Calculated properties

When an N dangling bond (backed by two Si) near the interface of nitrided SiO2 on Si(001) (1.9 Å into the amorphous SiO2 from interface 2, total charge 0, reaction: N-H → bare N + H on a nearby anion) is calculated with r2SCAN (remark: one path at one site in one model; only H's modes are counted; not checked against measurements), the zero-point correction to the forward barrier (with hydrogen) is -0.131 eV, the zero-point correction to the forward barrier (with deuterium) is -0.092 eV, the zero-point correction to the reverse barrier (with hydrogen) is -0.135 eV, the zero-point correction to the reverse barrier (with deuterium) is -0.095 eV, the zero-point correction to the reaction energy (with hydrogen) is 0.004 eV and the zero-point correction to the reaction energy (with deuterium) is 0.003 eV. When O vacancy near the amorphous HfO2/amorphous InGa3Zn2O8 interface (0.7 Å into the amorphous InGa3Zn2O8 from interface 2, total charge +2, reaction: H in the O vacancy + H on a nearby anion → the vacancy + H2) is calculated with r2SCAN (remark: one path at one site in one model; the reactants have a lower arrangement; the start differs between HSE06 and r2SCAN; only H's modes are counted; not checked against measurements), the zero-point correction to the forward barrier (with hydrogen) is -0.116 eV, the zero-point correction to the forward barrier (with deuterium) is -0.082 eV, the zero-point correction to the reverse barrier (with hydrogen) is -0.062 eV, the zero-point correction to the reverse barrier (with deuterium) is -0.044 eV, the zero-point correction to the reaction energy (with hydrogen) is -0.054 eV and the zero-point correction to the reaction energy (with deuterium) is -0.038 eV. We ran r2SCAN on a Si dangling bond (backed by two N and one O) near the interface of Si4O5N2 on Si(001) (1.9 Å into the amorphous Si4O5N2 from interface 1, total charge 0, reaction: Si-H + NH3 → Si-NH2 + H2) (remark: one path at one site in one model; a route with other bond changes is lower; an end point may not be fully relaxed; more than one step, with one saddle converged; the path dips below its start; only H's modes are counted; not checked against measurements) and found that its zero-point correction to the forward barrier (with hydrogen) is -0.178 eV, its zero-point correction to the forward barrier (with deuterium) is -0.126 eV, its zero-point correction to the reverse barrier (with hydrogen) is 0.065 eV, its zero-point correction to the reverse barrier (with deuterium) is 0.046 eV, its zero-point correction to the reaction energy (with hydrogen) is -0.243 eV and its zero-point correction to the reaction energy (with deuterium) is -0.172 eV. We ran r2SCAN on O vacancy near the amorphous HfO2/amorphous SiO2 interface (0.3 Å into the amorphous HfO2 from interface 1, total charge 0, reaction: the O vacancy + H2 → 2 H on its cations) (remark: one path at one site in one model; the H2 is bound to the site; the reactants have a lower arrangement; only H's modes are counted; not checked against measurements) and found that its zero-point correction to the forward barrier (with hydrogen) is -0.080 eV, its zero-point correction to the forward barrier (with deuterium) is -0.056 eV, its zero-point correction to the reverse barrier (with hydrogen) is -0.072 eV, its zero-point correction to the reverse barrier (with deuterium) is -0.051 eV, its zero-point correction to the reaction energy (with hydrogen) is -0.007 eV and its zero-point correction to the reaction energy (with deuterium) is -0.005 eV. We ran r2SCAN on a Si dangling bond (backed by three Si) near the interface of Si2N2O on Si(001) (1.0 Å into the Si from interface 2, total charge 0, reaction: Si-H + H′2 → Si-H′ + HH′) (remark: one path at one site in one model; only H's modes are counted; the same calculation in HSE06 missed its lab check) and found that its zero-point correction to the forward barrier (with hydrogen) is -0.017 eV, its zero-point correction to the forward barrier (with deuterium) is -0.012 eV, its zero-point correction to the reverse barrier (with hydrogen) is -0.018 eV, its zero-point correction to the reverse barrier (with deuterium) is -0.013 eV, its zero-point correction to the reaction energy (with hydrogen) is 0.002 eV and its zero-point correction to the reaction energy (with deuterium) is 0.001 eV. When a vacant O site near the amorphous HfO2/monolayer MoS2 interface (6.1 Å into the amorphous HfO2 from interface 1, total charge +1, reaction: H in the O vacancy → the vacancy + H on a nearby anion) is calculated with r²SCAN+rVV10 (remark: one path at one site in one model; only H's modes are counted, with one too many at the saddle; not checked against measurements), the zero-point correction to the forward barrier (with hydrogen) is -0.028 eV, the zero-point correction to the forward barrier (with deuterium) is -0.020 eV, the zero-point correction to the reverse barrier (with hydrogen) is -0.133 eV, the zero-point correction to the reverse barrier (with deuterium) is -0.094 eV, the zero-point correction to the reaction energy (with hydrogen) is 0.105 eV and the zero-point correction to the reaction energy (with deuterium) is 0.074 eV. When an N dangling bond (backed by three Ga) near the interface of Al2O3 on GaN(0001) (1.1 Å into the GaN from interface 2, the N face, (000-1), of GaN against Al2O3, total charge 0, reaction: among the atoms of N• + H2, a step that breaks N-H and forms N-H) is calculated with r2SCAN (remark: one path at one site in one model; a more direct path may be much lower; only H's modes are counted; not checked against measurements), the zero-point correction to the forward barrier (with hydrogen) is 0.000 eV, the zero-point correction to the forward barrier (with deuterium) is 0.000 eV, the zero-point correction to the reverse barrier (with hydrogen) is 0.000 eV, the zero-point correction to the reverse barrier (with deuterium) is 0.000 eV, the zero-point correction to the reaction energy (with hydrogen) is 0.000 eV and the zero-point correction to the reaction energy (with deuterium) is 0.000 eV. When N vacancy close to the GaN(1-100)/SiO2 interface (1.7 Å into the GaN from interface 1, total charge +2, reaction: H in the N vacancy → the vacancy + H on a nearby anion) is calculated with r2SCAN (remark: one path at one site in one model; may include a change elsewhere in the stack; only H's modes are counted; not checked against measurements), the zero-point correction to the forward barrier (with hydrogen) is -0.056 eV, the zero-point correction to the forward barrier (with deuterium) is -0.039 eV, the zero-point correction to the reverse barrier (with hydrogen) is -0.178 eV, the zero-point correction to the reverse barrier (with deuterium) is -0.126 eV, the zero-point correction to the reaction energy (with hydrogen) is 0.123 eV and the zero-point correction to the reaction energy (with deuterium) is 0.087 eV. When a Si3≡Si• dangling bond near the Al2O3/Si(001) interface (0.9 Å into the Si from interface 1, the upper (001) face of Si against Al2O3, total charge 0, reaction: Si-H → bare Si + H in a nearby bond) is calculated with r2SCAN (remark: one path at one site in one model; the products have a lower arrangement; only H's modes are counted; the same calculation in HSE06 missed its lab check), the zero-point correction to the forward barrier (with hydrogen) is -0.072 eV, the zero-point correction to the forward barrier (with deuterium) is -0.051 eV, the zero-point correction to the reverse barrier (with hydrogen) is -0.073 eV, the zero-point correction to the reverse barrier (with deuterium) is -0.051 eV, the zero-point correction to the reaction energy (with hydrogen) is 0.000 eV and the zero-point correction to the reaction energy (with deuterium) is 0.000 eV. We ran r2SCAN on O vacancy near the amorphous HfO2/amorphous Al2O3 interface (1.9 Å into the amorphous Al2O3 from interface 1, total charge +1, reaction: H in the O vacancy → the vacancy + H on a nearby anion) (remark: one path at one site in one model; only H's modes are counted; not checked against measurements) and found that its zero-point correction to the forward barrier (with hydrogen) is -0.076 eV, its zero-point correction to the forward barrier (with deuterium) is -0.054 eV, its zero-point correction to the reverse barrier (with hydrogen) is -0.157 eV, its zero-point correction to the reverse barrier (with deuterium) is -0.111 eV, its zero-point correction to the reaction energy (with hydrogen) is 0.080 eV and its zero-point correction to the reaction energy (with deuterium) is 0.057 eV. When O vacancy near the amorphous La2O3/amorphous SiO2 interface (1.8 Å into the amorphous La2O3 from interface 1, total charge +1, reaction: H in the O vacancy → the vacancy + H on a nearby anion) is calculated with r2SCAN (remark: one path at one site in one model; a lower spin state wasn't relaxed; only H's modes are counted; not checked against measurements), the zero-point correction to the forward barrier (with hydrogen) is -0.006 eV, the zero-point correction to the forward barrier (with deuterium) is -0.004 eV, the zero-point correction to the reverse barrier (with hydrogen) is -0.165 eV, the zero-point correction to the reverse barrier (with deuterium) is -0.117 eV, the zero-point correction to the reaction energy (with hydrogen) is 0.159 eV and the zero-point correction to the reaction energy (with deuterium) is 0.112 eV. We ran r2SCAN on O vacancy near the amorphous Al2O3/amorphous InGaZnO4 interface (2.0 Å into the amorphous Al2O3 from interface 1, total charge +2, reaction: H in the O vacancy + H on a nearby anion → the vacancy + H2) (remark: one path at one site in one model; only H's modes are counted; not checked against measurements) and found that its zero-point correction to the forward barrier (with hydrogen) is -0.140 eV, its zero-point correction to the forward barrier (with deuterium) is -0.099 eV, its zero-point correction to the reverse barrier (with hydrogen) is -0.045 eV, its zero-point correction to the reverse barrier (with deuterium) is -0.032 eV, its zero-point correction to the reaction energy (with hydrogen) is -0.095 eV and its zero-point correction to the reaction energy (with deuterium) is -0.067 eV. We ran r2SCAN on O vacancy near the amorphous Al2O3/amorphous In3GaZn2O8 interface (1.3 Å into the amorphous Al2O3 from interface 1, total charge +1, reaction: H in the O vacancy → the vacancy + H on a nearby anion) (remark: one path at one site in one model; an end point may not be fully relaxed; the reactants have a lower arrangement; only H's modes are counted; not checked against measurements) and found that its zero-point correction to the forward barrier (with hydrogen) is -0.057 eV, its zero-point correction to the forward barrier (with deuterium) is -0.041 eV, its zero-point correction to the reverse barrier (with hydrogen) is -0.166 eV, its zero-point correction to the reverse barrier (with deuterium) is -0.118 eV, its zero-point correction to the reaction energy (with hydrogen) is 0.109 eV and its zero-point correction to the reaction energy (with deuterium) is 0.077 eV. When O vacancy near the amorphous HfO2/amorphous InGaZnO4 interface (5.7 Å into the amorphous HfO2 from interface 1, total charge 0, reaction: the O vacancy + H2 → 2 H on its cations) is calculated with r2SCAN (remark: one path at one site in one model; may include a change elsewhere in the stack; only H's modes are counted; not checked against measurements), the zero-point correction to the forward barrier (with hydrogen) is -0.184 eV, the zero-point correction to the forward barrier (with deuterium) is -0.130 eV, the zero-point correction to the reverse barrier (with hydrogen) is -0.176 eV, the zero-point correction to the reverse barrier (with deuterium) is -0.125 eV, the zero-point correction to the reaction energy (with hydrogen) is -0.008 eV and the zero-point correction to the reaction energy (with deuterium) is -0.006 eV. We ran r2SCAN on O-vacancy defect near the interface of an amorphous SiO2 film on amorphous InGaZnO4 (model #2) (6.6 Å into the amorphous InGaZnO4 from interface 1, total charge +2, reaction: H in the O vacancy + H on a nearby anion → the vacancy + H2) (remark: one path at one site in one model; the end is hardly a minimum; the reactants have a lower arrangement; only H's modes are counted, with one too many at the saddle; not checked against measurements) and found that its zero-point correction to the forward barrier (with hydrogen) is -0.105 eV, its zero-point correction to the forward barrier (with deuterium) is -0.074 eV, its zero-point correction to the reverse barrier (with hydrogen) is -0.006 eV, its zero-point correction to the reverse barrier (with deuterium) is -0.004 eV, its zero-point correction to the reaction energy (with hydrogen) is -0.099 eV and its zero-point correction to the reaction energy (with deuterium) is -0.070 eV. When a Si dangling bond bonded to two C atoms and one N atom near the interface between nitrided SiO₂ and 4H-SiC(112̄0) (0.6 Å into the 4H-SiC from interface 2, total charge -1, reaction: Si-H → bare Si + H in a nearby bond) is calculated with r2SCAN (remark: one path at one site in one model; the bonds that change differ from those named; only H's modes are counted; the same calculation in HSE06 missed its lab check), the zero-point correction to the forward barrier (with hydrogen) is -0.082 eV, the zero-point correction to the forward barrier (with deuterium) is -0.058 eV, the zero-point correction to the reverse barrier (with hydrogen) is -0.103 eV, the zero-point correction to the reverse barrier (with deuterium) is -0.073 eV, the zero-point correction to the reaction energy (with hydrogen) is 0.021 eV and the zero-point correction to the reaction energy (with deuterium) is 0.015 eV. When O vacancy near the amorphous HfO2/amorphous In3GaZn2O8 interface (1.2 Å into the amorphous HfO2 from interface 2, total charge +2, reaction: H in the O vacancy + H on a nearby anion → the vacancy + H2) is calculated with r2SCAN (remark: one path at one site in one model; an end point may not be fully relaxed; may include a change elsewhere in the stack; the reactants have a lower arrangement; only H's modes are counted; not checked against measurements), the zero-point correction to the forward barrier (with hydrogen) is -0.106 eV, the zero-point correction to the forward barrier (with deuterium) is -0.075 eV, the zero-point correction to the reverse barrier (with hydrogen) is -0.011 eV, the zero-point correction to the reverse barrier (with deuterium) is -0.008 eV, the zero-point correction to the reaction energy (with hydrogen) is -0.095 eV and the zero-point correction to the reaction energy (with deuterium) is -0.067 eV. We ran r2SCAN on a gallium dangling bond back-bonded to three nitrogen atoms near the interface of SiO2 on polar Al0.25Ga0.75N faces (0.6 Å into the Al0.25Ga0.75N from interface 1, the metal face, (0001), of Al0.25Ga0.75N against SiO2, total charge 0, reaction: Ga• + H2 → Ga-H + H) (remark: one path at one site in one model; the H2 is bound to the site; the released atom ends up bonded, not free; only H's modes are counted; not checked against measurements) and found that its zero-point correction to the forward barrier (with hydrogen) is -0.167 eV, its zero-point correction to the forward barrier (with deuterium) is -0.118 eV, its zero-point correction to the reverse barrier (with hydrogen) is -0.218 eV, its zero-point correction to the reverse barrier (with deuterium) is -0.154 eV, its zero-point correction to the reaction energy (with hydrogen) is 0.051 eV and its zero-point correction to the reaction energy (with deuterium) is 0.036 eV. When non-defect O atom near the interface of a-In2O3 with an a-HfO2 overlayer (2.4 Å into the amorphous In2O3 from interface 1, total charge +1, reaction: O-H → H on another O, sought towards the channel's middle) is calculated with r2SCAN (remark: one path at one site in one model; only H's modes are counted; not checked against measurements), the zero-point correction to the forward barrier (with hydrogen) is -0.147 eV, the zero-point correction to the forward barrier (with deuterium) is -0.104 eV, the zero-point correction to the reverse barrier (with hydrogen) is -0.141 eV, the zero-point correction to the reverse barrier (with deuterium) is -0.100 eV, the zero-point correction to the reaction energy (with hydrogen) is -0.006 eV and the zero-point correction to the reaction energy (with deuterium) is -0.004 eV. When a Si dangling bond (backed by two O and one Si) near the interface of SiO2 on Si0.75Ge0.25(110) strained to Si (1.4 Å into the amorphous SiO2 from interface 1, total charge 0, reaction: Si-H + H2O → Si-OH + H2) is calculated with r2SCAN (remark: one path at one site in one model; the products have a lower arrangement; only H's modes are counted; not checked against measurements), the zero-point correction to the forward barrier (with hydrogen) is -0.167 eV, the zero-point correction to the forward barrier (with deuterium) is -0.118 eV, the zero-point correction to the reverse barrier (with hydrogen) is -0.013 eV, the zero-point correction to the reverse barrier (with deuterium) is -0.009 eV, the zero-point correction to the reaction energy (with hydrogen) is -0.154 eV and the zero-point correction to the reaction energy (with deuterium) is -0.109 eV. We ran r2SCAN on a Ga dangling bond back-bonded to three N atoms near the Al2O3/Al0.25Ga0.75N(0001) interface (0.9 Å into the Al0.25Ga0.75N from interface 1, the Ga face, (0001), of Al0.25Ga0.75N against Al2O3, total charge 0, reaction: Ga• + H2O → Ga-OH + H) (remark: one path at one site in one model; the released atom ends up bonded, not free; only H's modes are counted; not checked against measurements) and found that its zero-point correction to the forward barrier (with hydrogen) is -0.197 eV, its zero-point correction to the forward barrier (with deuterium) is -0.140 eV, its zero-point correction to the reverse barrier (with hydrogen) is 0.008 eV, its zero-point correction to the reverse barrier (with deuterium) is 0.006 eV, its zero-point correction to the reaction energy (with hydrogen) is -0.205 eV and its zero-point correction to the reaction energy (with deuterium) is -0.145 eV. We ran r2SCAN on a regular O atom near the interface of amorphous HfO2 on amorphous InGaZn4O7 (1.8 Å into the amorphous HfO2 from interface 2, total charge +1, reaction: O-H → H on another O, sought towards the channel's middle) (remark: one path at one site in one model; only H's modes are counted; not checked against measurements) and found that its zero-point correction to the forward barrier (with hydrogen) is -0.142 eV, its zero-point correction to the forward barrier (with deuterium) is -0.100 eV, its zero-point correction to the reverse barrier (with hydrogen) is -0.145 eV, its zero-point correction to the reverse barrier (with deuterium) is -0.103 eV, its zero-point correction to the reaction energy (with hydrogen) is 0.003 eV and its zero-point correction to the reaction energy (with deuterium) is 0.002 eV. When O vacancy near the amorphous Al2O3/amorphous InGa3Zn2O8 interface (1.1 Å into the amorphous InGa3Zn2O8 from interface 1, total charge +1, reaction: H in the O vacancy → the vacancy + H on a nearby anion) is calculated with r2SCAN (remark: one path at one site in one model; only H's modes are counted; not checked against measurements), the zero-point correction to the forward barrier (with hydrogen) is -0.055 eV, the zero-point correction to the forward barrier (with deuterium) is -0.039 eV, the zero-point correction to the reverse barrier (with hydrogen) is -0.178 eV, the zero-point correction to the reverse barrier (with deuterium) is -0.126 eV, the zero-point correction to the reaction energy (with hydrogen) is 0.123 eV and the zero-point correction to the reaction energy (with deuterium) is 0.087 eV. When a Ga dangling bond with two As and one O back-bond near the Al2O3/cation-terminated In0.5Ga0.5As(001) interface (0.5 Å into the In0.5Ga0.5As from interface 2, the lower cation-terminated (001) face of In0.5Ga0.5As against Al2O3, total charge 0, reaction: Ga-H → bare Ga + H in a nearby bond) is calculated with r2SCAN (remark: one path at one site in one model; the bonds that change differ from those named; the products have a lower arrangement; only H's modes are counted, with one too many at the saddle; not checked against measurements), the zero-point correction to the forward barrier (with hydrogen) is -0.067 eV, the zero-point correction to the forward barrier (with deuterium) is -0.048 eV, the zero-point correction to the reverse barrier (with hydrogen) is -0.070 eV, the zero-point correction to the reverse barrier (with deuterium) is -0.049 eV, the zero-point correction to the reaction energy (with hydrogen) is 0.003 eV and the zero-point correction to the reaction energy (with deuterium) is 0.002 eV. We ran r2SCAN on an O vacancy close to the interface of a HfO2/SiO2 gate stack on Si0.75Ge0.25(001) biaxially strained to match Si (2.6 Å into the amorphous SiO2 from interface 1, the upper (001) face of Si0.75Ge0.25 against SiO2, total charge +1, reaction: among the atoms of Si-H-Si, a step that breaks Si-H and forms O-H) (remark: one path at one site in one model; a more direct path may be much lower; only H's modes are counted, with one too many at the saddle; not checked against measurements) and found that its zero-point correction to the forward barrier (with hydrogen) is -0.048 eV, its zero-point correction to the forward barrier (with deuterium) is -0.034 eV, its zero-point correction to the reverse barrier (with hydrogen) is -0.117 eV, its zero-point correction to the reverse barrier (with deuterium) is -0.083 eV, its zero-point correction to the reaction energy (with hydrogen) is 0.069 eV and its zero-point correction to the reaction energy (with deuterium) is 0.049 eV. When a threefold-coordinated Si atom with one dangling bond and three O neighbours, near the interface between SiO2 and Si0.5Ge0.5(001) strained to the Si lattice (3.6 Å into the amorphous SiO2 from interface 2, total charge 0, reaction: Si• + H2 → Si-H + H) is calculated with r2SCAN (remark: one path at one site in one model; only H's modes are counted; the same calculation in HSE06 missed its lab check), the zero-point correction to the forward barrier (with hydrogen) is -0.119 eV, the zero-point correction to the forward barrier (with deuterium) is -0.084 eV, the zero-point correction to the reverse barrier (with hydrogen) is -0.062 eV, the zero-point correction to the reverse barrier (with deuterium) is -0.044 eV, the zero-point correction to the reaction energy (with hydrogen) is -0.057 eV and the zero-point correction to the reaction energy (with deuterium) is -0.040 eV. We ran r2SCAN on a dangling bond on a Ga atom back-bonded to two As and one O, near the interface between Al2O3 and GaAs(001) terminated by Ga (0.5 Å into the GaAs from interface 2, the lower cation-terminated (001) face of GaAs against Al2O3, total charge 0, reaction: Ga• + NH3 → Ga-NH2 + H) (remark: one path at one site in one model; the released atom ends up bonded, not free; only H's modes are counted; not checked against measurements) and found that its zero-point correction to the forward barrier (with hydrogen) is -0.204 eV, its zero-point correction to the forward barrier (with deuterium) is -0.144 eV, its zero-point correction to the reverse barrier (with hydrogen) is -0.042 eV, its zero-point correction to the reverse barrier (with deuterium) is -0.030 eV, its zero-point correction to the reaction energy (with hydrogen) is -0.161 eV and its zero-point correction to the reaction energy (with deuterium) is -0.114 eV. We ran r2SCAN on O vacancy near the amorphous Hf0.5Zr0.5O2/amorphous SiO2 interface (0.3 Å into the amorphous Hf0.5Zr0.5O2 from interface 1, total charge +1, reaction: H in the O vacancy → the vacancy + H on a nearby anion) (remark: one path at one site in one model; the end is hardly a minimum; the products have a lower arrangement; only H's modes are counted, with one too many at the saddle; not checked against measurements) and found that its zero-point correction to the forward barrier (with hydrogen) is -0.055 eV, its zero-point correction to the forward barrier (with deuterium) is -0.039 eV, its zero-point correction to the reverse barrier (with hydrogen) is -0.088 eV, its zero-point correction to the reverse barrier (with deuterium) is -0.062 eV, its zero-point correction to the reaction energy (with hydrogen) is 0.032 eV and its zero-point correction to the reaction energy (with deuterium) is 0.023 eV. When an O vacancy near the interface of amorphous Al2O3 on monolayer WSe2 (1.7 Å into the amorphous Al2O3 from interface 1, total charge +1, reaction: H in the O vacancy → the vacancy + H on a nearby anion) is calculated with r²SCAN+rVV10 (remark: one path at one site in one model; may include a change elsewhere in the stack; only H's modes are counted; not checked against measurements), the zero-point correction to the forward barrier (with hydrogen) is -0.090 eV, the zero-point correction to the forward barrier (with deuterium) is -0.063 eV, the zero-point correction to the reverse barrier (with hydrogen) is -0.175 eV, the zero-point correction to the reverse barrier (with deuterium) is -0.124 eV, the zero-point correction to the reaction energy (with hydrogen) is 0.085 eV and the zero-point correction to the reaction energy (with deuterium) is 0.060 eV. When near-interface V_N, Si3N4 on the polar faces of GaN (3.4 Å into the amorphous Si3N4 from interface 1, the Ga face, (0001), of GaN against Si3N4, total charge +2, reaction: H in the N vacancy → the vacancy + H on a nearby anion) is calculated with r2SCAN (remark: one path at one site in one model; the reactants have a lower arrangement; only H's modes are counted; not checked against measurements), the zero-point correction to the forward barrier (with hydrogen) is -0.070 eV, the zero-point correction to the forward barrier (with deuterium) is -0.050 eV, the zero-point correction to the reverse barrier (with hydrogen) is -0.193 eV, the zero-point correction to the reverse barrier (with deuterium) is -0.136 eV, the zero-point correction to the reaction energy (with hydrogen) is 0.122 eV and the zero-point correction to the reaction energy (with deuterium) is 0.087 eV. We ran r2SCAN on O vacancy near the amorphous Al2O3/amorphous InGaZn4O7 interface (5.2 Å into the amorphous Al2O3 from interface 1, total charge 0, reaction: the O vacancy + H2 → 2 H on its cations) (remark: one path at one site in one model; may include a change elsewhere in the stack; only H's modes are counted, with one too many at the saddle; not checked against measurements) and found that its zero-point correction to the forward barrier (with hydrogen) is -0.139 eV, its zero-point correction to the forward barrier (with deuterium) is -0.099 eV, its zero-point correction to the reverse barrier (with hydrogen) is -0.121 eV, its zero-point correction to the reverse barrier (with deuterium) is -0.085 eV, its zero-point correction to the reaction energy (with hydrogen) is -0.019 eV and its zero-point correction to the reaction energy (with deuterium) is -0.013 eV. We ran r2SCAN on a Si dangling bond (backed by two Si and one O) near the interface of HfO2/SiO2 on Si(001) (0.6 Å into the Si from interface 1, the upper (001) face of Si against SiO2, total charge 0, reaction: Si• + NH3 → Si-NH2 + H) (remark: one path at one site in one model; the bonds that change differ from those named; the released atom ends up bonded, not free; may include a change elsewhere in the stack; the products have a lower arrangement; only H's modes are counted; not checked against measurements) and found that its zero-point correction to the forward barrier (with hydrogen) is -0.225 eV, its zero-point correction to the forward barrier (with deuterium) is -0.159 eV, its zero-point correction to the reverse barrier (with hydrogen) is -0.098 eV, its zero-point correction to the reverse barrier (with deuterium) is -0.069 eV, its zero-point correction to the reaction energy (with hydrogen) is -0.127 eV and its zero-point correction to the reaction energy (with deuterium) is -0.090 eV.